Simulation summary

- MnCuPt6 in I4/mmm: r2SCAN (remark: doubtful: it includes the strain energy of another functional's geometry) E_form -0.31 eV per atom
- monoclinic HI3 in P2_1/m: LDA E_form -0.32 eV per atom
- SrPbH6 in R-3: r2SCAN E_form 0.16 eV per atom
- Hf2TiSe3Te3 in P3m1: HSE06+D3(BJ) (remark: doubtful: it includes the strain energy of another functional's geometry) E_form -1.18 eV per atom
- monoclinic Au7Ag2In2 in C2/m: rev-vdW-DF2 (remark: doubtful: it includes the strain energy of another functional's geometry) E_form -0.06 eV per atom
- trigonal Ca3SnNb2O9 in P-3m1: optB86b-vdW (remark: doubtful: it includes the strain energy of another functional's geometry) E_form -2.73 eV per atom
- monoclinic ZrHf3SSe7 in Cm: r²SCAN+rVV10 E_form -1.60 eV per atom
- Cs2TeCl4Br2 in I4/mmm: vdW-DF-cx E_form -1.57 eV per atom
- Ru4SiGe in Pmn21: AM05 (remark: doubtful: it includes the strain energy of another functional's geometry) E_form -0.27 eV per atom
- tetragonal Mn2Au3 in I4/mmm: optB88-vdW (remark: doubtful: it includes the strain energy of another functional's geometry) E_form -0.04 eV per atom
- orthorhombic TiTa2C in Cmmm: RPA@r²SCAN E_form -0.38 eV per atom
- ZnCdSe4 in P21/c: SCAN+rVV10 E_form -0.40 eV per atom
- Ta2TiSi3C6 in P3m1: HSE06 E_form -0.06 eV per atom
- tetragonal KIn3Sb2Te2 in P-4m2: LDA (remark: doubtful: it includes the strain energy of another functional's geometry) E_form -0.30 eV per atom
- cubic Sr2UZnO6 in Fm-3m: PBEsol E_form -2.76 eV per atom
- Au2NiSn in P4/mmm: TM E_form 0.02 eV per atom